orthorhombic Hf$_{6}$CrMn$_{3}$Ga$_{2}$N$_{2}$ [Ima2] by r²SCAN -> bulk modulus B$_{0}$ 141 GPa
defect chalcopyrite mercury thiogallate [I$\bar{4}$], reaction: uptake_O2 by the RPA on a reaction (on r²SCAN's orbitals) -> RPA energy released on O$_{2}$ uptake 4.21 eV per molecule